{"formula": "a 4-atom Fe cluster on Ir(111)", "case": "unreacted with the surface", "xc": "r2SCAN+rVV10", "remark": "this method missed its lab check", "energy of the heaped or upright form less the flat-lying form [eV]": 1.42}
{"formula": "vacancy on an As site with N incorporated, near the interface of Al2O3 on In0.5Ga0.5As(001) with As termination", "case": "1.1 Å beneath the top (001) surface of In0.5Ga0.5As, As-terminated, in contact with Al2O3, interface 1", "xc": "HISS", "remark": "one site in one model; shallow levels aren't counted", "stable charge across the gap of In0.5Ga0.5As [e]": 0.00}
{"formula": "non-crystalline Ga-Zn oxide of metal composition Ga:Zn = 1:2", "case": "O atom (bonded to 4 Zn; 3.07 Å from the defect) at an O vacancy holding two H (charge 0; as two H on metals; the missing O was bonded to 4 Zn; nearest metals Zn at 1.6 Å, Zn at 1.8 Å, Zn at 2.3 Å, Zn at 2.6 Å and Zn at 3.4 Å)", "xc": "LAK on r2SCAN geometries", "remark": "such values missed their lab check; a learned potential made the glass; the sign means little, as η is near 1", "quadrupole coupling C_Q of ¹⁷O [MHz]": -1.49}
{"formula": "GeS2 with an amorphous structure", "case": "one Xe atom, at one cell's bottleneck, in a ring of 12 Ge and 12 S atoms, centred 2.73 Å from the nearest atom of the undisturbed glass, closest contact Xe to S 3.35 Å", "xc": "r2SCAN on r2SCAN+rVV10 geometries", "remark": "not checked against measurements; a learned potential made the glass; the top is approximate, as no saddle converged", "barrier to permeation (highest point of the easiest path through the glass, relative to the free gas) [eV]": 0.85, "barrier to diffusion (highest point of the easiest path through the glass, relative to the lowest site) [eV]": 0.93}
{"formula": "InGaZnO4 (R3m) with Sb on 25% of the Zn sites (3.1×10²¹ cm⁻³)", "case": "crystal with Ga and Zn in separate layers, periodic array of neutral dopants, at the undoped r2SCAN lattice, site symmetry 1, no spin-orbit coupling", "xc": "r2SCAN", "remark": "the same calculation in HSE06 missed its lab check; the host is distorted throughout the cell; another form is close in energy, and other methods may prefer it", "calculated change in the band gap (undoped host with as many electrons in jellium) [eV]": -0.003, "rise of the absorption edge (undoped host with as many electrons in jellium) [eV]": 1.999, "optical effective mass (undoped host with as many electrons in jellium) [m_e]": 0.656, "unscreened plasma energy (undoped host with as many electrons in jellium) [eV]": 2.54}
{"formula": "hexagonal GaN", "case": "Cd-Mg pair (Cd_Ga–Mg_Ga), total magnetic moment 1 μB for q = -1 and 0 μB for q = -2", "xc": "r2SCAN", "remark": "the pair isn't bound at some charges; such values missed their lab check", "relaxation energy (charge -1, from the geometry of charge -2) [eV]": 0.27, "Huang Rhys factor (charge -1, from the geometry of charge -2)": 5.9, "effective phonon energy (charge -1, along the -1/-2 configuration coordinate) [meV]": 30, "relaxation energy (charge -2, from the geometry of charge -1) [eV]": 0.35, "Huang Rhys factor (charge -2, from the geometry of charge -1)": 7.3, "effective phonon energy (charge -2, along the -1/-2 configuration coordinate) [meV]": 36}
{"formula": "H loss from Si3H8* to give SiH3SiH2SiH2* and H* on the Si-terminated (112) facet of tetragonal-phase MoSi2 already carrying 6.5 Br adatoms per nm²", "case": "surface cell area 1.24 nm²", "xc": "r2SCAN+rVV10//rev-vdW-DF2", "remark": "the same calculation in rev-vdW-DF2 missed its lab check on clean surfaces' barriers; the surface itself rearranges; the layer rearranges into a higher form than its reference, and a lower one may exist; the layer has a lower arrangement that the search missed", "reverse activation barrier from the separately adsorbed products [eV]": 1.19}
{"formula": "AlN(10-10) with OH on every surface Al and H on every surface N, one per atom", "case": "reaction O-H* + WF6 → O-WF5* + HF (first ligand exchange), 0.93 nm² surface cell", "xc": "ωB97M-V//r2SCAN+rVV10", "remark": "r2SCAN+rVV10 missed its lab check on barriers", "transition-state energy (relative to the separated reactants) [eV]": -0.78, "reverse barrier (from the adsorbed products) [eV]": 0.42}
{"formula": "non-crystalline Ga-Zn oxide of metal composition Ga:Zn = 2:1", "case": "Ga atom (bonded to 5 O; 3.51 Å from the defect) at an O vacancy (charge +2; the missing O was bonded to 3 Ga; nearest metals Ga at 2.0 Å, Ga at 2.5 Å, Ga at 3.1 Å, Ga at 3.5 Å and Ga at 3.5 Å)", "xc": "HSE06 on r2SCAN geometries", "remark": "such values missed their lab check; a learned potential made the glass", "quadrupole coupling C_Q of ⁷¹Ga [MHz]": 22.0}
{"formula": "Si3N4 on Si(001)", "case": "Si atom (bonded to 4 Si at 2.36 to 2.51 Å; 4.2 Å from the defect's centre; 8.1 Å into the Si from the other interface) at interstitial H (charge -1; 8.1 Å into the Si from the interface) in a stack", "xc": "HSE06 ΔSCF", "remark": "atoms' shifts narrowly missed their lab check; one small model of the interface; the frozen core made Si's shifts 12% too large in test molecules", "core-level Si 2p binding-energy shift (relative to the mean line inside the Si without the defect) [eV]": -0.75}
{"formula": "amorphous indium gallium zinc oxide with an atomic ratio of In:Ga:Zn = 1:1:2", "case": "O atom (bonded to 4 Zn; 3.15 Å from the defect) at interstitial H (charge +1; as a hydroxyl; nearest metals Ga at 2.4 Å, Zn at 2.5 Å, Ga at 2.7 Å, Zn at 2.8 Å and In at 2.9 Å)", "xc": "r2SCAN", "remark": "such values missed their lab check; a learned potential made the glass", "quadrupole coupling C_Q of ¹⁷O [MHz]": -2.10, "field-gradient asymmetry η": 0.64}
{"formula": "gaseous WCl5(SMe)", "case": "name: pentachloro(methanethiolato)tungsten", "xc": "binary-encounter-Bethe (BEB) theory on G0W0 levels//ωB97X-D3(BJ)", "remark": "not checked against measurements", "total electron-impact ionization cross section at 70 eV [Å²]": 29.6, "total electron-impact ionization cross section at 100 eV [Å²]": 28.1, "total electron-impact ionization cross section at 200 eV [Å²]": 21.6, "total electron-impact ionization cross section at 500 eV [Å²]": 12.3, "total electron-impact ionization cross section at 1000 eV [Å²]": 7.38}